DFT-r2SCAN predicts that Cs2SrSn2S4 (space group C2/m, monoclinic) has a mean electron effective mass of 0.45 m_e.